| crystal | space group | case | method | remark | result |
|---|---|---|---|---|---|
| Pd2In3 | P-3m1 | uniaxial strain ε = +1% along [11-20] | HISS | - | D(E) averaged from about 0.2 eV below to about 0.2 eV above EF 0.218 states/eV per atom; E_strain 0.633 meV/atom; σ_uniaxial (tensile > 0) 1.129 GPa |
| Li2SnPbSe3 | Cm | - | MN15-L | - | direction-averaged hole mass mh (harmonic mean) 0.645 m₀ |
| PdAuIn2 | P4/mmm | - | PBEsol+SOC | doubtful: it includes the strain energy of another functional's geometry | E_form -0.3 eV/atom |
| Cs2NaIrCl6 | Fm-3m | uniaxial strain ε = +1.6% along [110] | r2SCAN+D3(BJ) | without LO-TO splitting | highest Γ-point phonon frequency 333 cm⁻¹ |